DFT results

When a neutral Ga monovacancy (next to 3 P and 1 Sb) in ordered GaP0.5Sb0.5 (space group P3m1) (36-atom cell, from the pure elements) is calculated with PET-OMat-S (machine-learned potential), the defect formation energy is 2.30 eV.
We ran SevenNet-l3i5 (machine-learned potential) on a neutral C monovacancy in Zr4CN3 (space group Pm-3m) (32-atom cell, from the pure elements) and found that its defect formation energy is 1.15 eV.
When a neutral Ge monovacancy (site 4 of 4) in ordered Sn0.125Si0.375Ge0.5 (space group R3m) (32-atom cell, from the pure elements) is calculated with DFT-LDA (remark: doubtful: it includes the strain energy of another functional's geometry), the defect formation energy is 1.95 eV.
We ran DFT-LDA on a neutral Ti monovacancy in rutile TiO2 (space group P42/mnm) (under -1% of biaxial strain in the (001) plane, 48-atom cell, O-rich) (remark: doubtful: it includes the strain energy of another functional's geometry) and found that its defect formation energy is 5.42 eV.
When a neutral Ta monovacancy in ordered Ta0.5Nb0.5C (space group R-3m) (28-atom cell, from the pure elements) is calculated with r2SCAN meta-GGA, the defect formation energy is 3.90 eV.
We ran PBE+D3(BJ) on neutral antisite As on the Pt sublattice in PtAs2 (platinum arsenide) (space group P-3m1) (27-atom cell, As-rich) and found that its defect formation energy is 0.33 eV.
We ran MACE-MPA-0 (machine-learned potential) on a neutral Zn vacancy in Sc2ZnSiO6 (space group P21/c) (40-atom cell, from the pure elements) and found that its defect formation energy is 3.51 eV.
When a neutral H interstitial in diamond cubic Si (space group Fd-3m) (32-atom cell, from the pure elements) is calculated with GGA-PBE, the defect formation energy is 1.52 eV.
We ran GGA-PBE on a neutral Si monovacancy (site 1 of 2) in ordered Ge0.4Si0.6O2 (space group C2) (30-atom cell, from the pure elements) and found that its defect formation energy is 11.89 eV.
When a neutral Ni monovacancy in Ni3RuSi8 (nickel ruthenium silicide) (space group Pm-3m) (24-atom cell, from the pure elements) is calculated with WC (remark: doubtful: it includes the strain energy of another functional's geometry), the defect formation energy is 2.35 eV.
We ran GGA-PBEsol on a neutral Si monovacancy (site 3 of 4) in Si7C (space group P-4m2) (32-atom cell, C-rich) (remark: doubtful) and found that its defect formation energy is 2.44 eV.
When neutral antisite As on the Zn sublattice in NaZnAs (sodium zinc arsenide) (space group P4/nmm) (under +2.25% of biaxial strain in the (001) plane, 24-atom cell, from the pure elements) is calculated with GGA-PBEsol, the defect formation energy is 1.77 eV.
We ran SevenNet-l3i5 (machine-learned potential) on a neutral P monovacancy in a sheet of MoPBr (36-atom cell, from the pure elements) and found that its defect formation energy is 2.27 eV.
When a neutral Al monovacancy (next to 3 As and 1 P) in ordered AlP0.5As0.5 (space group P3m1) (36-atom cell, from the pure elements) is calculated with SevenNet-l3i5 (machine-learned potential), the defect formation energy is 2.91 eV.
We ran MACE-MPA-0+D3(BJ) (machine-learned potential) on a neutral W monovacancy (site 2 of 2) in ordered W0.5Mo0.5Se1.75Te0.25 (space group P3m1) (36-atom cell, from the pure elements) and found that its defect formation energy is 3.03 eV.
We ran GGA-PBE on a neutral Ru vacancy in B2 RuAl (space group Pm-3m) (32-atom cell, Al-rich) and found that its defect formation energy is 0.30 eV.
When a neutral Ti vacancy in C54 TiSi2 (space group Fddd) (36-atom cell, Si-rich) is calculated with PET-MAD-S 1.6 (machine-learned potential), the defect formation energy is 2.47 eV.
When a neutral Al monovacancy (site 1 of 4) in ordered Ga0.5Al0.5As (space group P3m1) (48-atom cell, from the pure elements) is calculated with MACE-MPA-0 (machine-learned potential), the defect formation energy is 3.52 eV.
When a neutral Li monovacancy (site 2 of 2) in intermetallic Li3In (space group I4/mmm) (32-atom cell, Li-rich) is calculated with GGA-PBE, the defect formation energy is 0.93 eV.
When a neutral Lu vacancy (7-fold site) in LuAlO3 (space group Cm) (30-atom cell, from the pure elements) is calculated with LAK (remark: doubtful: it includes the strain energy of another functional's geometry), the defect formation energy is 12.73 eV.
When a neutral Si vacancy (site 3 of 8) in GeSi2 (space group Cm) (24-atom cell, Si-rich) is calculated with GGA-PBEsol (remark: doubtful), the defect formation energy is 2.39 eV.
When a neutral Ti monovacancy in TiIrO4 (titanium iridium oxide) (space group P-421m) (24-atom cell, from the pure elements) is calculated with GGA-PBEsol, the defect formation energy is 10.00 eV.
We ran r2SCAN meta-GGA on neutral antisite P on the Ge sublattice in chalcopyrite ZnGeP2 (32-atom cell, from the pure elements) and found that its defect formation energy is 1.53 eV.
When a neutral F interstitial in VO2 (vanadium oxide) (space group Pnma) (24-atom cell, V-rich) is calculated with GGA-PBEsol, the defect formation energy is -2.59 eV.